DFT results

clean Ru(0001) surface, C atom (bonded to H, C and S, and to Ru of the surface; one of 2 alike) of intact adsorbed thiophene, θ = 0.99 nm⁻²; RPBE ΔSCF on r2SCAN+rVV10 geometries (remark: its lab check passed, but had no case like this; at best metastable, as a reacted form is lower); C 1s binding energy (referenced to the Fermi level, calibrated to one measured line) 284.47 eV